Computed values

crystal & symmetry & system & theory & remark & result & lab value \\
\hline
VPt3 & Pm-3m & neutral B interstitial, 32-atom cell, Pt-rich & r2SCAN & doubtful: it includes the strain energy of another functional's geometry & formation energy 0.48 eV & - \\
ordered Hf$_{0.25}$Zr$_{0.75}$O$_2$ & I$\bar{4}$2m & neutral Zr vacancy (V$_\text{Zr}$) (site 1 of 2), calculated in a cell of 24 atoms & PBEsol & - & calculated widest gap near the Fermi level 4.087 eV; calculated gap between filled and empty levels 0.000 eV & - \\
C15 HfNi$_2$ & Fd$\bar{3}$m & - & PBE & - & density of states within about 0.4 eV of the Fermi level 0.757 states/eV per atom & - \\
ordered Ge$_{0.875}$Sn$_{0.125}$ & P3m1 & As-on-Ge substitution (As$_\text{Ge}$) (site 6 of 7), 1 in every 28 substituted & PBE & - & substitution energy 0.25 eV & - \\
rh-In$_2$O$_3$ & - & (0001) facet, film thickness 9.6 Å & PBEsol+D3(BJ) & - & electron affinity 5.61 eV & In2O3 (Ia-3): electron affinity = 4.45 eV \\
MoSTe & P6$_3$mc & - & PET-OMat-S+D3(BJ) (machine-learned potential) & - & formation energy -0.61 eV per atom & - \\
ordered AlP$_{0.8}$As$_{0.2}$ & I$\bar{4}$ & (100) facet, film thickness 8.7 Å & HSE06@PBE & - & electron affinity 4.46 eV & - \\
Ir4ZnAlB4 & C2/m & (110) surface, 8.5 Å film & PBE & - & work function 4.35 eV & - \\
mullite-type Bi$_2$Al$_4$O$_9$ & - & - & PBE & - & calculated widest gap near the Fermi level 2.842 eV; calculated gap between filled and empty levels 2.842 eV & - \\
SiSn & P3m1 & (11-20) surface, 8.5 Å film, hydrogen-capped & SevenNet-0 (machine-learned potential) & - & surface energy relative to the bulk and H2 molecules 0.063 J/m² & - \\
ThSiO4 & I41/amd & (110) surface, 7.6 Å film & HSE06 & - & calculated band gap 5.67 eV & - \\
MnCo2Si & - & (110) film, about 8 Å thick, with Fe for the outermost Co & r2SCAN & - & net magnetic moment 1.56 μB per atom & - \\